DFT results

When TlVO2F2 (space group P21) is calculated with PBE0, the total magnetic moment per atom is 0.0 Bohr magnetons per atom.